DFT results

According to PBE+D3, a freestanding sheet of Sn2GeSSe5 has a calculated largest energy gap near the Fermi level of 0.557 eV and a calculated energy separation between the highest filled and lowest empty states of 0.557 eV.
According to PBEsol, the neutral oxygen interstitial in AgAu2 [P-3m1, No. 164] (27-atom host supercell) has a displacement d_max of the most displaced host atom of 0.195 Å.
At the PBE level, a neutral aluminum-on-ruthenium antisite defect in Al2NiRu [Fm-3m, No. 225] (32-atom supercell, referenced to the pure elements) (remark: doubtful: it includes the strain energy of another functional's geometry) shows an E_form of 1.97 eV.
According to SevenNet-0 (machine-learned potential), TiZrSi2 [Pmn21, No. 31] has a formation energy from the elements of -0.86 eV/atom.
According to PBE, the (11-20) surface of MgCdS2 [R-3m] (15.2 Å film) has a surface energy per unit area of 0.69 J/m^2.
At the PBEsol level, the (010) surface plane of TiGeSi [C2/c, No. 15] (12.5 Å thin film) shows a density of states N(E) averaged over approximately EF ± 0.2 eV of 0.507 states/eV per atom.
According to PBEsol, Cd2MgSe3 [I-4m2] has a formation energy from the elements of -0.78 eV/atom.
According to PBE, YCuOTe [P3m1] has a density of states N(E) averaged over approximately EF ± 0.2 eV of 0.173 states/eV per atom and an average Fermi velocity of 2.771 10⁵ m/s.
According to PBEsol, NbTaLiNaO6 [R3, No. 146] has a calculated Eg of 3.16 eV.
At the PBEsol level, In2GaAl3P3N3 [Cm] (remark: doubtful: it includes the strain energy of another functional's geometry) shows a formation energy from the elements of -0.49 eV/atom.
According to PBEsol, a neutral Ga-on-Se antisite in a sheet of GaSe (36-atom cell) (remark: doubtful) has an electron work function of 4.82 eV.
At the HSE06 level, the (11-20) surface plane of ZnHgSeTe [R3m, No. 160] (4.3 Å thin film) shows an ionisation energy of 5.85 eV.